Compound; Symmetry; System; Theory; V/N [Å³/atom]
tetragonal La2Hf2O5Se2; No. 139; biaxial ε_∥ = +1.5%, (001) plane; PBEsol; 18
Li2AgF3; P-3m1; -; LDA; 9